Computed values

crystal  system  functional  remark  result
substitutional H on an O site (H_O) in low-density amorphous InGaZnO4 (5.53 g/cm³)  site mean  HISS  a learned potential made the glass; not checked against measurements  easiest single-hop barrier for hydrogen migration among the metal cations, charge state +1 1.63 eV; smallest single-jump barrier for metal-bonded H to form a hydroxyl group, charge state +1 1.40 eV
interstitial H in amorphous In-Zn-O with an In/Zn atomic ratio of 1/3  average of 8 sites where the hydroxyl oxygen has 1 In and 2 Zn neighbors  HSE06  a learned potential made the glass; not checked against measurements  lowest single-hop barrier, charge +1, proton hopping to another O 0.57 eV
substitutional hydrogen on an oxygen site, H_O, in amorphous indium gallium zinc oxide (In:Ga:Zn = 2:1:1)  site mean  DD-PBE0  a learned potential made the glass; not checked against measurements  smallest single-jump barrier for metal-bonded H to form a hydroxyl group, charge state +1 1.29 eV; easiest single-hop barrier for hydrogen migration among the metal cations, charge state +1 1.73 eV
doubly H-occupied O vacancy in amorphous indium zinc oxide (In/Zn = 2/1)  site mean  HSE06  a learned potential made the glass; not checked against measurements; in r2SCAN it would probably ionise first at some sites  easiest single-hop barrier for hydrogen migration among the metal cations, charge state 0 0.92 eV